formula & symmetry & case & method & remark & result \\
\hline
monoclinic ordered Ge$_{2.5}$Si$_{0.5}$N$_4$ & Pm, no. 6 & $\mathrm{Cu_{i}}^{×}$, 28 atoms/cell & r²SCAN & - & largest shift of a host atom 0.395 Å \\
hexagonal C$_2$WZr & P-6m2, no. 187 & - & GGA-PBEsol & - & volume 11.6 Å³/atom \\
(11-20)-oriented rhombohedral ordered Ge$_{0.75}$Si$_{0.25}$ surface & R3m, no. 160 & H-passivated thin film, t = 5.9 Å & HSE06@PBE & - & calculated band gap 2.11 eV \\
β-Ge3N4 & P63/m & (0001) surface, 6.2 Å film & GGA-PBE & - & mean distance to the nearest neighbour 1.797 Å; distance between the film's outermost nuclei 5.285 Å; shortest distance between two atoms 1.744 Å \\
monoclinic Mo$_2$W & C2/m, no. 12 & - & PBE+rVV10L & - & density of states within about 0.4 eV of the Fermi level 0.579 states/eV per atom \\
rhombohedral titanium(IV) telluride (TiTe$_2$) & R3m, no. 160 & freestanding sheet, 2-layer slab & LDA & doubtful & electron affinity 5.41 eV \\
tetragonal As$_4$CsF$_{13}$ & I-4, no. 82 & $\mathrm{Vac_{F}}^{×}$ (site 4 of 4), 36 atoms/cell & HSE06@PBE & doubtful & calculated widest gap near the Fermi level 2.676 eV \\
orthorhombic I$_4$Sb & Imma, no. 74 & $\mathrm{Pb_{Sb}}$, 1-in-6 replacement & LDA & - & density of states within about 0.4 eV of the Fermi level 0.693 states/eV per atom \\
Li2MnO2 & P-3m1 & (0001) surface, 10.5 Å film & GGA-PBEsol & doubtful & calculated band gap 0.35 eV \\
(010)-oriented orthorhombic Ta$_4$V surface & Fmmm, no. 69 & 4.6 Å thick film & GGA-PBE & - & density of states within about 0.2 eV of the Fermi level 1.386 states/eV per atom \\
rhombohedral ordered SnS$_{1.25}$Te$_{0.75}$ & R3m, no. 160 & - & MACE-MPA-0 (machine-learned potential) & - & elastic constant C44 14.55 GPa; highest zone-centre vibration of the computed cell 279.8 cm⁻¹; Poisson's ratio (Hill average) 0.267; longitudinal speed of sound in a polycrystal 3.112 km/s; transverse speed of sound in a polycrystal 1.753 km/s; elastic Debye temperature 191.4 K \\
L12 Ni3Fe & Pm-3m & (111) surface, 6.1 Å film & revPBE & - & net magnetic moment 1.29 μB/atom \\
(0001)-oriented hexagonal tripotassium antimonide surface & - & 10.7 Å thick film & GGA-PBEsol & - & surface energy 0.20 J/m2 \\
Na3HF2 & C2/m & (001) surface, 12.7 Å film & GGA-PBE & - & electron affinity 0.76 eV \\
YSc2AlN4 & R3m & - & PET-MAD-S 1.6 (machine-learned potential) & - & elastic constant C44 137.6 GPa \\
trigonal AlAs$_2$Ga$_2$P & P3m1, no. 156 & $\mathrm{Sn_{As}}$ (next to 4 Ga), 1-in-8 replacement & HSE06 & - & calculated widest gap near the Fermi level 0.568 eV; calculated gap between filled and empty levels 0.000 eV \\